| Crystal | Symmetry | Theory | Hole effective mass in the ab plane [m_0] |
|---|---|---|---|
| NiCr5O9 | P-3 | r2SCAN+U | 13 |